Simulation summary

DFT-r2SCAN predicts that Sr3MgSi2O8 (C2/c) has a magnetic moment of 0.00 μB/atom.